| Compound | Symmetry | Functional | Calculated E_gap [eV] | measured |
|---|---|---|---|---|
| N2S3Cl2 (chlorothiodithiazyl chloride) | P21, no. 4 | PBE+D3 | 0.9 | - |
| Ge2La3Na3Sn | Pmc21, no. 26 | HSE06 | 0.0 | - |
| In3Li3O7Rb2 | P31m, no. 157 | r²SCAN | 2.7 | - |
| KNi2Sb2 | I4/mmm, no. 139 | r2SCAN+rVV10 | 0.0 | - |
| BaZnSiS4 | I222 | HSE06 | 4.0 | - |
| Pb2SiS4 (lead thiosilicate) | P21, no. 4 | PBE | 2.2 | - |
| GeNbRh | F-43m, no. 216 | r²SCAN | 0.9 | - |
| Br2CsRb | P4/mmm, no. 123 | HSE06 | 5.6 | - |
| F6ThTl2 | P-62m, no. 189 | optB86b-vdW | 3.9 | - |
| BiK3O8V2 | P-3m1, no. 164 | HSE06 | 4.5 | - |
| AlOF (aluminum fluoride oxide) | Pnma, no. 62 | HSE06 | 7.3 | - |
| Ag2C2O6Zn | R-3, no. 148 | r²SCAN | 1.8 | - |
| Pb2SiO4 (dilead silicate) | P-421m, no. 113 | PBE | 2.8 | - |
| OS2Y2 | P21/c, no. 14 | HSE06 | 3.6 | - |
| BiEuO4 | P2/c, no. 13 | r2SCAN+rVV10 | 0.6 | - |
| NiSi3U | Cmmm, no. 65 | r²SCAN | 0.0 | - |
| Mg2NiH6 | Fm-3m | r²SCAN | 0.0 | - |
| Y2ScH3Te3 | P-62m | an optimally tuned hybrid with spin-orbit coupling | 1.9 | - |
| Cs2NaAuF6 | I4/mmm | HSE06 | 3.2 | - |
| rhombohedral antimony tritelluride | - | HSE06 | 0.5 | band gap 0.3 eV (rhombohedral) |
| Sb3Ti5 | P63/mcm, no. 193 | PBEsol | 0.0 | - |
| Pt3Rb2S4 | Fmmm, no. 69 | HSE06 | 2.4 | - |
| BaCuSe2 | Cmce, no. 64 | HSE06 | 0.8 | - |
| TlCaBr3 | Cmcm | DD-RSH-CAM with spin-orbit coupling | 5.3 | - |
| Ba2BiLuO6 | I4/m, no. 87 | r²SCAN | 2.3 | - |
| CuTe3ThTl | Cmcm, no. 63 | r2SCAN+rVV10 | 1.4 | - |
| Ac2Na2O10V3 | I4/mmm, no. 139 | r2SCAN+U | 0.9 | - |
| Mg4PdPt | I4/mcm, no. 140 | PBE | 0.0 | - |
| Ta6TeSe2 | C2/m | HSE06 | 0.0 | - |
| HfFe2P2 | I4/mmm | r²SCAN | 0.0 | - |
| PtRb2 | Fm-3m, no. 225 | r2SCAN+rVV10 | 1.7 | - |
| Bi2Li2O9Ta2 | Pbam, no. 55 | r²SCAN | 2.0 | - |